Computed values

* B2 CuPd (#221): AM05 near-Fermi-level density of states (DOS, window half-width ≈ 0.2 eV) 1.039 states/eV per atom, mean carrier speed at the Fermi energy 2.916 10⁵ m/s, unscreened plasma energy averaged over polarisation directions 5.904 eV, direction-averaged ρλ 8.867 10⁻¹⁶ Ω m²
* CuSn5 (Cmmm): DFT (r2SCAN) (remark: without LO-TO splitting) highest Γ-point phonon frequency 166 cm⁻¹
* AlAs<sub>3</sub>In<sub>3</sub>P (#8): PET-OMat-S (machine-learned potential) (remark: without LO-TO splitting) highest Γ-point phonon frequency 369 cm⁻¹
* AuOSeY (#129): DFT (PBEsol) reciprocal of the direction-averaged inverse hole effective mass 0.284 mₑ
* Pt2SSeTe2 (Cm, #8): r²SCAN+rVV10+SOC near-Fermi-level density of states (DOS, window half-width ≈ 0.4 eV) 0.295 states/eV per atom
* SiGe9 (I-4m2): MACE-MPA-0 (machine-learned potential) C<sub>44</sub> 54.55 GPa, Poisson's ratio (Hill) 0.258, theoretical Vickers hardness (H<sub>v</sub>, empirical model) 6.536 GPa, longitudinal sound speed in the polycrystalline material 5.196 km/s, shear sound speed (polycrystalline) 2.966 km/s, Debye temperature from elastic constants 345.0 K
* Ti6O (Cmmm): hybrid DFT (HSE06) E<sub>f</sub> -0.8 eV/atom
* chalcopyrite InLiTe<sub>2</sub> (#122), biaxial ε<sub>∥</sub> = +0.8%, (110) plane: PBEsol+D3(BJ) cell volume per atom 31 Å³ per atom